Computed values

formula & symmetry & theory & remark & energy relative to the composition-weighted average of Si$_{2}$S$_{3}$O and Si$_{2}$Se$_{3}$O in their C2 forms [meV atom⁻¹] \\
\hline
Si$_{2}$Se$_{2}$SO & C2 & r2SCAN+D3(BJ) & doubtful: it includes the strain energy of another functional's geometry & -0.805 \\